Simulation summary

* Mg2HfSn2Se8 (P43, tetragonal), (100) surface: r²SCAN+rVV10 surface energy per unit area 0.40 J/m^2